Calculated properties

compound	system	functional	remark	result
α-cristobalite SiO2(101) with 4.9 single silanols per nm²	O atom (in Cl3GeH2HfO3; bonded to H and Ge; accepting an H bond from O, donating an H bond to O; one of 2 alike) of the adsorbed product of the step Ge-O-H* + HfCl4 → Ge-O-HfCl3* + HCl (earlier: GeCl4 binds at O-H and loses Cl as HCl, then H2O replaces the grafted group's Cl with OH, releasing HCl (three times)), coverage 0.61 per nm²	r2SCAN ΔSCF on r2SCAN+rVV10 geometries	its lab check passed, but had no case like this; the product may have lower forms	binding energy Eb of the oxygen 1s level with respect to the vacuum level of the surface without adsorbates (calibrated to one measured line) 537.86 eV; binding energy offset of the oxygen 1s photoemission peak from the substrate's own peak -0.11 eV; O 1s BE shift from the substrate line (initial-state part only) 0.04 eV; core-hole screening contribution to the O 1s BE shift relative to the substrate signal -0.15 eV
amorphous InGaZnO4 with a surface OH density of 6.9 nm⁻²	surface O atom (bonded to H and Zn, and to Al of the adsorbate; donating an H bond to O; 1.3 Å below the adsorbate-free surface's top heavy atom) beside reacted AlMe3 (split into C2H6Al (on O) and CH3 (on Ga)), surface concentration Γ = 0.86 nm⁻²	PBEsol ΔSCF on r2SCAN+rVV10 geometries	its lab check passed, but had no case like this; one small patch, and a learned potential made the glass; the surface is metastable, as it has a lower form; other products may be lower	binding energy Eb of the oxygen 1s level with respect to the vacuum level of the surface without adsorbates (calibrated to one measured line) 535.75 eV; binding energy offset of the oxygen 1s photoemission peak from the substrate's own peak 1.10 eV
OH-terminated m-HfO2(-111) (terminal OH: 2.3 nm⁻², bridging OH: 2.3 nm⁻²)	surface O atom (bonded to H and 2 Hf; 0.3 Å below the adsorbate-free surface's top heavy atom) beside intact adsorbed NMe3, surface concentration Γ = 0.76 nm⁻²	HSE06 ΔSCF on r2SCAN+rVV10 geometries	its lab check passed, but had no case like this	binding energy Eb of the oxygen 1s level with respect to the vacuum level of the surface without adsorbates (calibrated to one measured line) 536.36 eV; binding energy offset of the oxygen 1s photoemission peak from the substrate's own peak 1.16 eV
amorphous Al2O3 with a surface OH density of 7.2 nm⁻²	O atom (bonded to C and Si, and to Al of the surface) of intact adsorbed SiMe3(OMe), surface concentration Γ = 0.90 nm⁻²	PBEsol ΔSCF on r2SCAN+rVV10 geometries	its lab check passed, but had no case like this; one small patch, and a learned potential made the glass; the surface is metastable, as it has a lower form	binding energy Eb of the oxygen 1s level with respect to the vacuum level of the surface without adsorbates (calibrated to one measured line) 538.59 eV; binding energy offset of the oxygen 1s photoemission peak from the substrate's own peak 2.55 eV
F-covered Si(100)-p(2×1) with all dimers doubly occupied (one F per dimer Si)	O atom (in C2H4O2; bonded to H and C) of reacted acetic acid (inserted into a surface Si-Si bond), surface concentration Γ = 0.85 nm⁻²	PBEsol ΔSCF on r2SCAN+rVV10 geometries	other products may be lower	binding energy Eb of the oxygen 1s level with respect to the vacuum level of the surface without adsorbates (calibrated to one measured line) 539.13 eV
OH-terminated m-ZrO2(-111) (4.5 bridging OH nm⁻²)	surface O atom (bonded to H, and to Cl of the adsorbate; donating an H bond to O; 1.2 Å above the adsorbate-free surface's top heavy atom) beside reacted Cl2 (split into Cl (on Zr) and ClHO (with OH from the slab, on Zr)), surface concentration Γ = 0.75 nm⁻²	PBEsol ΔSCF on r2SCAN+rVV10 geometries	its lab check passed, but had no case like this; other products may be lower; less sure, as electrons probably drifted into a level that the hole pulls down	binding energy Eb of the oxygen 1s level with respect to the vacuum level of the surface without adsorbates (calibrated to one measured line) 537.06 eV; binding energy offset of the oxygen 1s photoemission peak from the substrate's own peak 2.23 eV
clean (10-10) surface of wurtzite ZnO	-	r2SCAN ΔSCF on r2SCAN+rVV10 geometries	-	interior O 1s XPS peak position (ca. 5 Å deep) on a vacuum-referenced binding-energy scale calibrated with one measured line 535.47 eV
GaN(0001) with 0.75 ML OH and 0.25 ML H2O together capping every top Ga atom	O atom (in ClMoO2; bonded to Mo; accepting an H bond from O; one of 2 alike) of the adsorbed product of the step O-H* + MoO2Cl2 → O-MoO2Cl* + HCl, surface concentration Γ = 0.95 nm⁻²	PBEsol ΔSCF on r2SCAN+rVV10 geometries	its lab check passed, but had no case like this; the slab has an unscreened polarization field; the surface is metastable, as it has a lower form; the slab's own field lowers the top's lines by roughly 0.2 eV against the substrate's; the product may have lower forms	binding energy Eb of the oxygen 1s level with respect to the vacuum level of the surface without adsorbates (calibrated to one measured line) 535.04 eV